DFT results

We ran DFT (PBEsol) on tetragonal Co<sub>4</sub>Ge<sub>5</sub>Ta in P4/mmm, no. 123 and found that its DOS within ~0.2 eV of E<sub>F</sub> is 0.744 states/eV per atom, its spin polarisation of the electronic states near the Fermi level is -40.44 % and its largest single-site spin moment (m<sub>max</sub>) is 0.758 Bohr magnetons. When Ir3PtAl4 in R-3m is calculated with DFT (PBEsol), the DOS within ~0.2 eV of E<sub>F</sub> is 0.716 states/eV per atom. We ran DFT (r2SCAN) on CaSrV2O6 in I-42m (at 4 GPa) and found that its DOS within ~0.2 eV of E<sub>F</sub> is 0.329 states/eV per atom. We ran MS-PBEl on Mg2ZrVN4 in P2/m and found that its DOS within ~0.2 eV of E<sub>F</sub> is 0.368 states/eV per atom.